## c-In2O3, defect pair of substitutional fluorine on the oxygen site and a vacant oxygen site, q = +1
r2SCAN results
remark: such values missed their lab check, which had only other elements
In 3d XPS binding energy shift from the pristine host (initial-state approximation, one atom 1.3 Å away from the defect center): 0.89 eV
mean In 3d BE shift vs. defect-free bulk in the initial-state approximation (2 atoms 3.0 Å from the defect centre, lower-valued of 2 groups at this distance): 0.59 eV
initial-state In 3d core-level binding energy shift relative to the pristine crystal, averaged over 2 atoms at 3.0 Å from the defect center (higher value of 2 inequivalent site types at that distance): 0.64 eV
In 3d XPS binding energy shift from the pristine host (initial-state approximation, one atom 3.7 Å away from the defect center): 0.55 eV
In 3d XPS binding energy shift from the pristine host (initial-state approximation, one atom 3.9 Å away from the defect center): 0.62 eV